one-shot HSE06 on r2SCAN+rVV10 orbitals and geometries gives an m-HfO2 (-111) slab in vacuum (P21/c, 6 cation layers) (bare, doped with 2 Lu for Hf and 1 O vacancy per 44 Å² cell, dopants in the outermost cation layer) (remark: not checked against measurements) a solution energy (taking up bixbyite Lu2O3 and giving off monoclinic HfO2) of -0.186 eV per Lu.